Simulation summary

| Formula | Case | Theory | Remark | Result |
|---|---|---|---|---|
| 4H-carborundum | tungsten substituting for silicon (WSi), 4H polytype, quasi-cubic (k) Si site, charge +1, 1 unpaired electron, no free-carrier scattering, averaged over directions | PBEsol (partly with r2SCAN force constants) + T-matrix and Boltzmann transport | the same calculation in r2SCAN missed its lab check on dopants that give free carriers; the defect's scattering is probably a little low; leaves out scattering by the defect's spin or reorientation; rough, as its electronic state depends on the k-points; the force constants are rough; sensitive to a small gap between the defect's levels | lattice thermal conductivity at 300 K (1e17 defects/cm³) 416 W/(m K); lattice thermal conductivity at 300 K (1e18 defects/cm³) 362 W/(m K); lattice thermal conductivity at 300 K (1e19 defects/cm³) 231 W/(m K); lattice thermal conductivity at 300 K (1e20 defects/cm³) 91.7 W/(m K) |
| gallium mononitride (GaN) | zinc interstitial defect (Zn_i), neutral, averaged over directions | PBEsol (partly with r2SCAN force constants) + T-matrix and Boltzmann transport | the same calculation in r2SCAN missed its lab check | lattice thermal conductivity at 300 K (1e17 defects/cm³) 224 W/(m K); lattice thermal conductivity at 300 K (1e18 defects/cm³) 218 W/(m K); lattice thermal conductivity at 300 K (1e19 defects/cm³) 182 W/(m K); lattice thermal conductivity at 300 K (1e20 defects/cm³) 95.1 W/(m K); lattice thermal conductivity at 300 K (1e21 defects/cm³) 35.9 W/(m K) |
| monoclinic gallium sesquioxide | manganese substituting for gallium (MnGa), octahedral Ga site, charge +1, 3 unpaired electrons, no free-carrier scattering, 1e20 defects/cm³, averaged over directions | r2SCAN + T-matrix and Boltzmann transport | this method missed its lab check on dopants that give free carriers; leaves out scattering by the defect's spin or reorientation | lattice thermal conductivity at 300 K (with only the defect's mass change) 18.6 W/(m K) |
| corundum (aluminum(III) oxide) | cobalt interstitial defect (Co_i), charge +1, 2 unpaired electrons, no free-carrier scattering, 1e20 defects/cm³ | r2SCAN + T-matrix and Boltzmann transport | this method missed its lab check on dopants that give free carriers; the defect's scattering is probably a little low; leaves out scattering by the defect's spin or reorientation | lattice thermal conductivity at 300 K (perpendicular to c) 29.6 W/(m K); lattice thermal conductivity at 300 K (along c) 31.1 W/(m K) |